Crystal  Space group  Case  Functional  Result
MoFeF₆  P3̄m1, No. 164  -  r2SCAN+U  density 3.44 g/cc; energy above the lowest-energy combination of other phases 37 meV atom⁻¹
ZrLa₂CaSe₆  Pnnm, No. 58  -  r2SCAN+rVV10  V/N 25.9 Å3/atom
Ti₃Mg₂  C2/m, No. 12  spin-unpolarized  DFT (r2SCAN)  V/N 19.0 Å3/atom
Sr2YF7  P63/mmc  -  DFT (r2SCAN)  V/N 14.7 Å3/atom